Simulation summary

With r²SCAN+rVV10, we obtain for the tetragonal ThSnTe(001) surface [P4/nmm] a specific surface energy of 0.51 J/m2. Calculations on hexagonal Y12Re5C15 [P-62m] with DFT-r2SCAN yield an E_form of -0.51 eV atom⁻¹. Calculations on the (20-21) surface of BaPt3Cu2 [P6/mmm] with DFT-r2SCAN yield a specific surface energy of 1.42 J/m2. With DFT-r2SCAN, we obtain for tetragonal Cu2MgGeTe4 [I-42m] a minimum surface energy among terminations of the (001) plane of 0.269 J/m2. With r²SCAN+rVV10, we obtain for monoclinic LaY7O12 [C2/c] a net magnetization of 0.00 μ_B/atom. Calculations on the neutral C vacancy in hexagonal Hf3Al3C5 [P63/mmc] (C-rich regime) with DFT-PBEsol yield an E_f of 2.00 eV. With the study of adsorption in HSE06 (starting from r²SCAN's structures), we obtain for the (210) surface of NbRhP [Pnma] a hydrogen adsorption energy calculated with the HSE06 hybrid functional of -0.77 eV, an adsorption energy E_ads of CO calculated with the HSE06 hybrid functional of -1.684 eV and an atomic hydrogen adsorption energy minus CO adsorption energy with the HSE06 hybrid functional of 0.92 eV. With DFT-r2SCAN, we obtain for orthorhombic Ge2SiS6 [Ibam] (remark: no self-trapped carrier was found) a stabilisation energy of the self-trapped hole relative to the delocalised hole of 0.00 eV. With DFT-r2SCAN, we obtain for triclinic ordered Hf0.5Zr0.5O2 [P-1] an E_form of -3.80 eV atom⁻¹. Calculations on monoclinic Ag2In2GeSe6 [Cc] with DFT-r2SCAN yield a shear modulus of elasticity of 16 GPa and a tensile modulus of 40 GPa. With r²SCAN+U, we obtain for PbNi2V2O8 [I41cd] a bulk modulus K of 95 GPa. With r²SCAN+rVV10, we obtain for monoclinic Ti7NbS24 [Cm] an E_form of -1.14 eV atom⁻¹.